Relaxed structures from a DFT study of one Sc atom on free-standing monolayer 1H-MoTe2 with O in place of one Te of the upper face

They can include metastable forms and reference structures, such as a clean host or a free molecule. Learned potentials proposed many of the starting structures, and made any amorphous part.

A slab (Mo21OScTe41, net moment 1 μB), relaxed in r2SCAN+rVV10:
64
Lattice="15.928 3.0653 0 -10.6187 12.2614 0 0 0 18" pbc="T T F"
Te 15.864 3.104 6.668
Te -1.793 3.099 6.955
Te 5.329 3.093 7.043
Te 8.848 3.059 7.047
Te 12.355 3.066 6.956
Te -3.546 6.145 7.036
Te 0.014 6.125 7.029
Te 10.605 6.135 7.012
Te -5.312 9.203 7.004
Te 8.848 9.187 7.03
Te 0.021 12.246 7.019
Te -3.513 12.263 7.019
Te 1.814 3.043 7.055
Te 3.544 6.118 7.075
Te 7.076 6.131 7.077
Te -1.761 9.199 7.055
Te 1.783 9.174 7.063
Te 5.293 9.158 7.053
Te 3.583 12.223 7.056
Te 7.023 12.24 7.058
Te -7.079 12.315 7.054
Mo 1.508 0.891 8.716
Mo 14.2 4.066 8.66
Mo 5.283 13.581 8.719
Mo 5.398 1.071 8.829
Mo -0.025 4.055 8.791
Mo 10.646 4.098 8.806
Mo -1.759 7.135 8.829
Mo 12.38 7.133 8.802
Mo -5.324 7.174 8.827
Mo 8.878 7.155 8.842
Mo 7.068 10.129 8.839
Mo -7.076 10.215 8.785
Mo -3.562 10.227 8.828
Mo 0.025 10.225 8.843
Mo -1.738 13.261 8.829
Mo 1.79 13.311 8.788
Mo 3.587 4.081 8.869
Mo 7.093 4.078 8.858
Mo 1.76 7.129 8.862
Mo 5.299 7.147 8.877
Mo 3.556 10.163 8.867
O 15.737 3.18 9.73
Te -7.138 12.291 10.533
Te 7.017 12.315 10.541
Te 1.7 2.933 10.575
Te -1.759 2.975 10.555
Te 8.899 3.056 10.618
Te 12.487 3.093 10.556
Te -3.544 6.115 10.604
Te -0.016 6.074 10.625
Te 7.105 6.128 10.644
Te 10.642 6.119 10.626
Te -5.337 9.215 10.62
Te -1.773 9.194 10.612
Te 8.867 9.192 10.645
Te -3.507 12.257 10.64
Te 0.054 12.282 10.619
Te 3.615 12.372 10.57
Te 5.34 3.07 10.673
Te 3.526 6.108 10.669
Te 1.766 9.185 10.657
Te 5.307 9.175 10.684
Sc -9.878 11.856 11.332

A slab (Mo21OScTe41, net moment 1 μB), relaxed in r2SCAN+rVV10:
64
Lattice="15.928 3.0653 0 -10.6187 12.2614 0 0 0 18" pbc="T T F"
Te 0.045 0.065 6.726
Te 1.78 3.103 7.013
Te 1.697 9.147 7.033
Te -7.064 12.262 7.023
Te -1.845 3.061 7.099
Te 5.323 3.074 7.09
Te 8.855 3.06 7.125
Te 12.409 3.103 7.134
Te -3.594 6.135 7.124
Te -0.054 6.124 7.066
Te 3.532 6.14 7.097
Te 7.088 6.123 7.143
Te 10.594 6.133 7.15
Te -5.374 9.183 7.124
Te -1.814 9.193 7.118
Te 5.326 9.168 7.136
Te 8.836 9.174 7.138
Te 3.55 12.22 7.141
Te -3.547 12.258 7.106
Te -0.006 12.264 7.096
Te 6.969 12.218 7.175
Mo 1.711 1.008 8.725
Mo 14.421 4.002 8.784
Mo -0.01 4.062 8.83
Mo 5.246 13.656 8.801
Mo 5.276 1.029 8.875
Mo 3.52 4.073 8.862
Mo 7.077 4.065 8.921
Mo 10.591 4.09 8.928
Mo -5.349 7.148 8.944
Mo -1.803 7.131 8.899
Mo 1.711 7.136 8.872
Mo 5.296 7.117 8.921
Mo 12.344 7.175 8.932
Mo 3.434 10.044 8.87
Mo -3.593 10.22 8.903
Mo -0.004 10.21 8.891
Mo -7.147 10.277 8.876
Mo -1.773 13.268 8.912
Mo 1.745 13.277 8.887
Mo 8.839 7.153 8.962
Mo 7.113 10.148 8.967
O 0.173 0.173 9.81
Te -1.72 2.978 10.631
Te 1.731 2.994 10.602
Te 3.522 12.146 10.598
Te -7.186 12.314 10.633
Te 8.842 3.038 10.726
Te 5.274 3.057 10.681
Te 12.507 3.064 10.704
Te -3.554 6.141 10.73
Te -0.029 6.074 10.664
Te 3.487 6.098 10.672
Te 7.056 6.102 10.727
Te 10.613 6.123 10.742
Te 1.693 9.126 10.72
Te 5.273 9.148 10.71
Te -5.394 9.234 10.691
Te -1.803 9.194 10.676
Te -3.581 12.265 10.688
Te 0.001 12.25 10.699
Te 6.921 12.421 10.652
Te 8.852 9.187 10.787
Sc 4.614 14.595 11.274

A slab (Mo21OScTe41, net moment 1 μB), relaxed in r2SCAN+rVV10:
64
Lattice="15.928 3.0653 0 -10.6187 12.2614 0 0 0 18" pbc="T T F"
Sc 5.336 13.058 6.219
Te -0.013 0.149 7.664
Te -1.809 3.095 8.11
Te 1.796 3.092 8.108
Te 5.327 3.071 8.149
Te 12.406 3.101 8.114
Te -0.017 6.136 8.126
Te 5.311 9.133 8.129
Te -5.3 9.193 8.131
Te 1.749 9.161 8.134
Te -7.09 12.284 8.101
Te -0.013 12.263 8.133
Te 8.865 3.061 8.18
Te -3.557 6.139 8.177
Te 3.532 6.12 8.171
Te 7.09 6.113 8.197
Te 10.613 6.129 8.154
Te -1.768 9.202 8.176
Te 8.861 9.159 8.155
Te 3.542 12.208 8.184
Te 7.081 12.2 8.202
Te -3.549 12.263 8.169
Mo 1.595 0.96 9.781
Mo 14.325 4.047 9.812
Mo 5.298 13.663 9.754
Mo 5.271 1.041 9.936
Mo -0.01 4.076 9.893
Mo 3.549 4.06 9.943
Mo 10.661 4.103 9.948
Mo 12.373 7.137 9.95
Mo 3.549 10.096 9.934
Mo 0.029 10.236 9.948
Mo -7.059 10.254 9.906
Mo 1.762 13.318 9.898
Mo 7.083 4.061 9.973
Mo -1.763 7.14 9.954
Mo 1.734 7.136 9.95
Mo 5.297 7.139 9.969
Mo 8.88 7.146 9.976
Mo -5.341 7.172 9.96
Mo 7.06 10.096 9.95
Mo -3.564 10.212 9.955
Mo -1.757 13.269 9.96
O -0.005 0.113 10.746
Te 3.655 12.337 11.583
Te 6.954 12.352 11.587
Te -1.728 2.978 11.687
Te 1.715 2.959 11.665
Te 12.544 3.093 11.678
Te -3.547 6.127 11.74
Te -0.012 6.081 11.74
Te 3.51 6.096 11.744
Te -1.763 9.204 11.733
Te -7.236 12.298 11.665
Te -3.572 12.268 11.737
Te 0.049 12.284 11.742
Te 5.296 3.047 11.762
Te 8.894 3.056 11.75
Te 7.083 6.115 11.757
Te 10.643 6.116 11.773
Te -5.356 9.224 11.752
Te 1.768 9.181 11.758
Te 5.298 9.168 11.781
Te 8.844 9.196 11.778

A slab (Mo21OScTe41, net moment 1 μB), relaxed in r2SCAN+rVV10:
64
Lattice="15.928 3.0653 0 -10.6187 12.2614 0 0 0 18" pbc="T T F"
Sc -7.151 10.224 6.257
Te -0.021 0.072 7.694
Te -1.789 3.082 8.061
Te 1.771 3.09 8.073
Te 5.332 3.089 8.114
Te 8.871 3.067 8.134
Te 12.409 3.089 8.073
Te -3.542 6.117 8.123
Te -0.008 6.145 8.095
Te 3.533 6.122 8.138
Te 10.623 6.121 8.112
Te 5.295 9.136 8.115
Te -5.27 9.164 8.102
Te -1.745 9.204 8.119
Te 1.764 9.179 8.1
Te 8.857 9.151 8.084
Te 3.555 12.24 8.11
Te 6.95 12.203 8.149
Te -3.532 12.279 8.101
Te 0.011 12.264 8.096
Te -7.11 12.357 8.077
Te 7.091 6.117 8.15
Mo 1.541 0.975 9.771
Mo 14.328 4.043 9.763
Mo -7.104 10.222 9.813
Mo 5.261 13.64 9.762
Mo 5.317 1.045 9.895
Mo -0.013 4.081 9.862
Mo 3.537 4.057 9.905
Mo 7.094 4.07 9.932
Mo 10.665 4.095 9.906
Mo -5.344 7.132 9.905
Mo 5.306 7.128 9.936
Mo 12.39 7.128 9.902
Mo -1.772 7.152 9.905
Mo 1.743 7.151 9.916
Mo 8.883 7.15 9.926
Mo 3.531 10.147 9.903
Mo 7.102 10.104 9.905
Mo -3.541 10.237 9.889
Mo 0.026 10.229 9.908
Mo -1.755 13.271 9.909
Mo 1.785 13.308 9.864
O -0.031 0.1 10.742
Te -1.724 2.97 11.647
Te 1.71 2.966 11.645
Te 12.545 3.089 11.637
Te -7.227 12.27 11.591
Te 3.634 12.341 11.598
Te 6.963 12.342 11.559
Te 5.302 3.05 11.718
Te 8.899 3.053 11.707
Te -3.545 6.119 11.692
Te -0.016 6.097 11.697
Te 3.513 6.097 11.708
Te 7.098 6.118 11.72
Te 10.649 6.114 11.722
Te -5.368 9.226 11.653
Te -1.772 9.21 11.689
Te 1.767 9.193 11.724
Te 5.301 9.18 11.723
Te 8.856 9.189 11.743
Te -3.553 12.263 11.699
Te 0.049 12.285 11.694

A slab (Mo21OScTe41, net moment 1 μB), relaxed in r2SCAN+rVV10:
64
Lattice="15.928 3.0653 0 -10.6187 12.2614 0 0 0 18" pbc="T T F"
Sc 3.231 14.131 6.185
Te 0.022 0.016 7.655
Te 1.795 3.04 8.179
Te -1.775 3.073 8.156
Te 5.318 3.073 8.202
Te 8.834 3.074 8.21
Te 12.38 3.136 8.24
Te -3.54 6.137 8.2
Te 0.007 6.132 8.175
Te 3.538 6.113 8.223
Te 7.077 6.127 8.233
Te 10.588 6.17 8.184
Te -5.299 9.201 8.173
Te -1.764 9.196 8.207
Te 1.77 9.176 8.2
Te 5.321 9.151 8.187
Te 8.844 9.209 8.212
Te 3.588 12.223 8.239
Te -7.083 12.293 8.174
Te -3.546 12.27 8.209
Te -0.009 12.262 8.162
Te 7.077 12.257 8.156
Mo 1.626 0.934 9.901
Mo 14.369 4.036 9.859
Mo 0.004 4.076 9.946
Mo -7.084 10.226 9.943
Mo 5.363 13.497 9.857
Mo 5.296 1.044 9.993
Mo 3.547 4.056 10
Mo 7.076 4.075 10.018
Mo 10.59 4.148 9.992
Mo -1.754 7.138 9.989
Mo 1.755 7.142 10.001
Mo 5.303 7.149 10.017
Mo 12.371 7.139 9.976
Mo -5.306 7.175 9.994
Mo 8.853 7.168 10.012
Mo -3.548 10.218 9.991
Mo 0.016 10.242 9.986
Mo 3.569 10.164 9.988
Mo 7.046 10.221 9.982
Mo -1.747 13.28 9.992
Mo 1.754 13.28 9.959
O 0.021 0.016 10.734
Te -1.726 2.969 11.718
Te 1.721 2.955 11.742
Te 12.517 3.106 11.698
Te -7.186 12.273 11.738
Te 3.632 12.353 11.696
Te 7.012 12.361 11.718
Te 5.301 3.053 11.815
Te 8.877 3.064 11.799
Te -3.533 6.12 11.777
Te -0.002 6.087 11.783
Te 3.518 6.101 11.799
Te 7.081 6.131 11.808
Te 10.628 6.151 11.81
Te -5.338 9.224 11.779
Te -1.761 9.197 11.773
Te 1.778 9.203 11.789
Te 5.313 9.198 11.812
Te 8.835 9.238 11.787
Te -3.548 12.267 11.781
Te 0.035 12.28 11.79

A slab (Mo21OScTe41, net moment 1 μB), relaxed in r2SCAN+rVV10:
64
Lattice="15.928 3.0653 0 -10.6187 12.2614 0 0 0 18" pbc="T T F"
Te 12.21 3.032 7.044
Te 8.743 3.069 7.137
Te -1.779 3.197 7.061
Te -7.073 12.244 7.147
Te 7.141 12.236 7.112
Te -3.539 12.255 7.148
Te 1.734 2.976 7.23
Te 5.237 3.069 7.195
Te 3.516 6.12 7.235
Te -3.521 6.168 7.156
Te 7.025 6.158 7.171
Te 10.611 6.164 7.177
Te -5.257 9.191 7.157
Te -1.716 9.2 7.187
Te 1.833 9.24 7.245
Te 5.286 9.238 7.245
Te 8.852 9.203 7.161
Te 0.007 12.257 7.204
Te 15.763 3.139 7.261
Te 0.034 6.127 7.25
Te 3.627 12.378 7.293
Mo 13.748 4.293 8.82
Mo 10.521 4.063 8.917
Mo -7.039 10.19 8.945
Mo 1.811 0.875 8.994
Mo -0.04 4.028 9.004
Mo -3.494 4.142 8.954
Mo 3.477 4.056 9.022
Mo 7.015 4.109 8.962
Mo -5.293 7.15 8.959
Mo -1.778 7.166 8.991
Mo 1.795 7.184 9.036
Mo 5.295 7.16 9.013
Mo 8.813 7.167 8.953
Mo -3.499 10.228 8.962
Mo 0.029 10.225 9.009
Mo 7.122 10.242 8.982
Mo -5.302 13.254 8.96
Mo -1.806 13.293 8.957
Mo 5.6 13.311 9
Mo 1.712 13.381 8.986
Mo 3.564 10.304 9.058
O -9.947 11.912 10.192
Te 8.763 3.078 10.747
Te 10.606 6.144 10.695
Te -5.266 9.194 10.747
Te 1.709 2.928 10.798
Te 5.28 3.041 10.766
Te -1.807 3.071 10.825
Te 12.168 3.101 10.799
Te -3.545 6.149 10.78
Te -0.003 6.118 10.776
Te 3.534 6.115 10.818
Te 7.071 6.136 10.779
Te -1.753 9.206 10.788
Te 1.796 9.243 10.833
Te 5.343 9.229 10.796
Te 8.875 9.184 10.764
Te -7.008 12.203 10.78
Te 7.223 12.221 10.839
Te -3.532 12.258 10.766
Te -0.024 12.288 10.771
Te 3.634 12.487 10.794
Sc 14.997 3.261 10.956

A slab (Mo21OScTe41, net moment 1 μB), relaxed in r2SCAN+rVV10:
64
Lattice="15.928 3.0653 0 -10.6187 12.2614 0 0 0 18" pbc="T T F"
Te -10.411 12.15 6.909
Te -3.505 6.298 7.243
Te -6.964 12.24 7.246
Te 1.785 3.008 7.331
Te 8.707 2.98 7.254
Te -5.257 9.193 7.316
Te 8.899 9.167 7.343
Te -3.505 12.224 7.347
Te 7.168 12.178 7.255
Te 3.625 12.277 7.335
Te 12.328 3.011 7.385
Te 5.293 3.052 7.36
Te -1.743 3.164 7.384
Te 3.544 6.113 7.371
Te 7.087 6.104 7.375
Te 10.65 6.115 7.448
Te 0.042 6.171 7.371
Te -1.701 9.218 7.351
Te 1.831 9.226 7.364
Te 5.35 9.167 7.364
Te 0.016 12.258 7.361
Mo 1.845 0.848 9.01
Mo 5.509 13.322 9.011
Mo 3.52 4.04 9.147
Mo -5.271 7.167 9.141
Mo -7.045 10.216 9.068
Mo -3.498 10.195 9.141
Mo 3.617 10.247 9.144
Mo 7.152 10.203 9.132
Mo -5.279 13.245 9.132
Sc 14.826 3.724 9.217
Mo 10.284 3.837 9.182
Mo 7.071 4.045 9.166
Mo 0.091 4.128 9.15
Mo -3.483 4.512 9.175
Mo 12.528 5.035 9.189
Mo 5.324 7.116 9.164
Mo -1.763 7.195 9.161
Mo 1.803 7.191 9.164
Mo 8.828 7.167 9.171
Mo 0.041 10.235 9.16
Mo 1.805 13.203 9.152
Mo -1.785 13.28 9.165
O -10.215 12.038 10.044
Te 1.759 2.882 10.882
Te 5.271 3.024 10.941
Te 10.64 6.128 10.914
Te -5.317 9.228 10.914
Te 5.36 9.195 10.933
Te -7.08 12.214 10.907
Te -3.542 12.217 10.949
Te 7.133 12.29 10.898
Te 3.719 12.357 10.879
Te 12.317 2.987 10.972
Te -1.733 3.196 10.969
Te 3.538 6.094 10.95
Te 7.079 6.106 10.963
Te 0.044 6.164 10.951
Te -1.717 9.228 10.958
Te 1.845 9.243 10.952
Te 8.884 9.208 10.955
Te 0.022 12.255 10.96
Te 8.686 2.968 11.091
Te -3.528 6.333 11.076

A slab (Mo21OScTe41, net moment 1 μB), relaxed in r2SCAN+rVV10:
64
Lattice="15.928 3.0653 0 -10.6187 12.2614 0 0 0 18" pbc="T T F"
Te 0.777 0.427 5.739
Sc 4.525 14.886 7.588
Te -1.72 2.984 8.588
Te 12.426 3.073 8.63
Te -3.543 6.102 8.642
Te 0.003 6.095 8.639
Te 10.605 6.148 8.625
Te -5.335 9.211 8.638
Te -1.78 9.188 8.648
Te 1.763 9.184 8.643
Te 5.301 9.179 8.63
Te 8.809 9.222 8.641
Te -0.019 12.263 8.636
Te 3.555 12.301 8.624
Te 7.026 12.35 8.591
Te 1.73 2.914 8.659
Te 5.278 3.042 8.663
Te 8.832 3.065 8.653
Te 3.516 6.073 8.663
Te 7.061 6.114 8.65
Te -7.219 12.296 8.658
Te -3.591 12.269 8.664
O 0.023 0.015 9.343
Mo -0.003 4.025 10.423
Mo 14.398 4.03 10.395
Mo 10.636 4.112 10.417
Mo -1.769 7.126 10.43
Mo 1.758 7.139 10.44
Mo 5.293 7.141 10.441
Mo 12.414 7.087 10.418
Mo -5.329 7.152 10.426
Mo 8.834 7.163 10.431
Mo -7.132 10.242 10.423
Mo -3.56 10.213 10.44
Mo 0 10.225 10.435
Mo 3.557 10.232 10.414
Mo 7.025 10.279 10.422
Mo -1.78 13.282 10.444
Mo 1.771 13.291 10.421
Mo 5.368 13.525 10.395
Mo 1.503 0.859 10.479
Mo 5.238 1.017 10.464
Mo 3.501 4.018 10.463
Mo 7.064 4.074 10.455
Te 1.694 2.932 12.241
Te -1.716 2.96 12.223
Te 8.876 3.072 12.229
Te 12.517 3.102 12.162
Te -3.547 6.091 12.204
Te -0.006 6.088 12.222
Te 3.514 6.095 12.235
Te 7.07 6.133 12.237
Te 10.623 6.132 12.218
Te -5.347 9.201 12.219
Te -1.776 9.182 12.223
Te 1.784 9.21 12.219
Te 5.293 9.211 12.221
Te 8.807 9.231 12.21
Te -7.222 12.253 12.245
Te -3.574 12.256 12.236
Te 0.011 12.272 12.23
Te 3.624 12.362 12.165
Te 7.006 12.369 12.221
Te 5.287 3.047 12.261

A slab (Mo21OScTe41, net moment 1 μB), relaxed in r2SCAN+rVV10:
64
Lattice="15.928 3.0653 0 -10.6187 12.2614 0 0 0 18" pbc="T T F"
Te -9.945 11.881 5.664
Sc 15.735 3.152 8.047
Te -1.713 2.948 8.732
Te 1.682 2.895 8.725
Te 5.288 3.044 8.705
Te 8.878 3.079 8.717
Te 12.519 3.084 8.734
Te -3.544 6.107 8.721
Te -0.003 6.1 8.716
Te 3.512 6.089 8.706
Te 7.066 6.135 8.697
Te 10.615 6.143 8.708
Te -5.352 9.217 8.725
Te -1.779 9.201 8.713
Te 1.785 9.232 8.711
Te 5.297 9.222 8.702
Te 8.808 9.242 8.714
Te -7.221 12.25 8.69
Te -3.58 12.274 8.72
Te 0.017 12.289 8.72
Te 3.624 12.42 8.72
Te 7.003 12.397 8.694
Mo 1.504 0.793 10.51
Mo 5.232 1.016 10.514
Mo -0.007 4.037 10.519
Mo 3.496 4.016 10.495
Mo 7.074 4.089 10.495
Mo 10.673 4.11 10.506
Mo -1.772 7.142 10.503
Mo 5.289 7.149 10.488
Mo 12.404 7.101 10.508
Mo -5.328 7.156 10.504
Mo 1.766 7.156 10.493
Mo 8.83 7.171 10.496
Mo -3.559 10.227 10.505
Mo 0 10.235 10.501
Mo -7.149 10.256 10.519
Mo 3.566 10.291 10.495
Mo 7.03 10.29 10.509
Mo -1.776 13.297 10.505
Mo 1.803 13.324 10.521
Mo 5.353 13.634 10.508
Mo 14.396 3.954 10.566
O 15.919 3.072 11.611
Te 1.71 2.937 12.296
Te -1.736 2.991 12.336
Te 5.287 3.059 12.287
Te 8.87 3.086 12.286
Te 12.475 3.087 12.333
Te -3.544 6.109 12.287
Te 0.004 6.116 12.29
Te 3.518 6.09 12.274
Te 7.061 6.137 12.287
Te 10.613 6.143 12.295
Te -5.342 9.21 12.293
Te -1.775 9.199 12.293
Te 1.791 9.225 12.278
Te 5.286 9.213 12.282
Te 8.808 9.228 12.289
Te -7.203 12.281 12.316
Te -3.573 12.275 12.293
Te 0.008 12.28 12.296
Te 3.606 12.376 12.298
Te 6.985 12.362 12.308

A slab (Mo21OScTe41, net moment 1 μB), relaxed in r2SCAN+rVV10:
64
Lattice="15.928 3.0653 0 -10.6187 12.2614 0 0 0 18" pbc="T T F"
Te 5.228 15.265 6.873
Te 12.17 2.952 7.048
Te 3.465 12.187 7.138
Te 1.804 3.19 7.196
Te 0.024 6.273 7.17
Te -5.183 9.105 7.243
Te -6.837 12.157 7.224
Te -0.026 12.187 7.227
Te -1.772 3.019 7.252
Te 5.334 3.022 7.287
Te 8.804 3.058 7.292
Te -3.495 6.107 7.298
Te 10.6 6.135 7.266
Te 3.573 6.162 7.312
Te 7.072 6.15 7.326
Te -1.735 9.172 7.308
Te 1.825 9.196 7.297
Te 5.364 9.242 7.299
Te 8.862 9.235 7.349
Te -3.474 12.21 7.314
Te 7.098 12.402 7.424
Mo 0.164 1.819 8.822
Mo 13.893 3.723 8.87
Mo 10.649 4.061 9.033
Mo 0.088 4.402 9.027
Mo 1.744 13.249 8.992
Mo 4.975 13.373 8.959
Mo 3.628 4.089 9.074
Mo 7.061 4.081 9.099
Mo -5.226 7.139 9.12
Mo -1.704 7.119 9.097
Mo 8.873 7.145 9.103
Mo 12.379 7.115 9.056
Mo 1.756 7.165 9.09
Mo 5.311 7.216 9.112
Mo -6.755 10.093 9.146
Mo -3.497 10.15 9.118
Mo 0.048 10.205 9.08
Mo 3.587 10.272 9.075
Mo 7.071 10.269 9.125
Mo -1.699 13.248 9.068
Mo -5.171 13.282 9.12
Sc -8.728 12.157 9.24
O 15.688 3.029 9.832
Te -1.667 2.897 10.681
Te 1.782 2.898 10.73
Te 8.872 3.06 10.847
Te 6.991 12.488 10.771
Te 12.356 2.979 10.887
Te 5.327 3.05 10.914
Te -3.467 6.049 10.887
Te 3.545 6.123 10.876
Te 7.082 6.142 10.888
Te 10.654 6.089 10.866
Te -1.698 9.168 10.892
Te 1.831 9.214 10.873
Te 8.864 9.218 10.89
Te 5.325 9.257 10.919
Te -3.418 12.231 10.89
Te 0.042 12.239 10.865
Te 3.49 12.32 10.896
Te 0.041 6.194 10.982
Te -5.154 9.081 11.02
Te -6.737 12.14 11.127

A slab (Mo21OScTe41, net moment 1 μB), relaxed in r2SCAN+rVV10:
64
Lattice="15.928 3.0653 0 -10.6187 12.2614 0 0 0 18" pbc="T T F"
Te 0.797 0.384 5.738
Sc 4.52 14.892 7.589
Te -1.723 2.989 8.591
Te 12.421 3.08 8.631
Te -3.547 6.109 8.643
Te 0 6.101 8.639
Te 10.601 6.154 8.626
Te -5.339 9.217 8.639
Te -1.784 9.194 8.649
Te 1.759 9.191 8.643
Te 5.297 9.185 8.631
Te 8.805 9.229 8.642
Te -0.023 12.269 8.637
Te 3.551 12.309 8.624
Te 7.022 12.356 8.592
Te 1.726 2.92 8.66
Te 5.275 3.048 8.664
Te 8.828 3.071 8.654
Te 3.512 6.079 8.664
Te 7.057 6.121 8.651
Te -7.223 12.302 8.659
Te -3.595 12.275 8.665
O 0.02 0.021 9.344
Mo -0.006 4.032 10.424
Mo 14.394 4.035 10.397
Mo 10.632 4.119 10.418
Mo -1.773 7.132 10.431
Mo 1.754 7.145 10.44
Mo 5.29 7.148 10.442
Mo 12.41 7.094 10.418
Mo -5.333 7.158 10.427
Mo 8.83 7.169 10.432
Mo -7.137 10.248 10.423
Mo -3.564 10.219 10.441
Mo -0.004 10.231 10.436
Mo 3.553 10.238 10.415
Mo 7.021 10.286 10.423
Mo -1.784 13.288 10.446
Mo 1.766 13.298 10.422
Mo 5.364 13.53 10.395
Mo 1.501 0.865 10.48
Mo 5.234 1.023 10.466
Mo 3.497 4.024 10.463
Mo 7.061 4.082 10.457
Te 1.69 2.938 12.241
Te -1.719 2.967 12.224
Te 8.872 3.078 12.231
Te 12.513 3.108 12.164
Te -3.55 6.097 12.204
Te -0.009 6.095 12.223
Te 3.51 6.101 12.235
Te 7.066 6.14 12.238
Te 10.619 6.139 12.22
Te -5.351 9.207 12.22
Te -1.78 9.188 12.224
Te 1.78 9.216 12.22
Te 5.289 9.218 12.222
Te 8.803 9.237 12.212
Te -7.226 12.259 12.246
Te -3.578 12.262 12.237
Te 0.007 12.278 12.232
Te 3.619 12.369 12.166
Te 7.002 12.376 12.221
Te 5.283 3.054 12.263
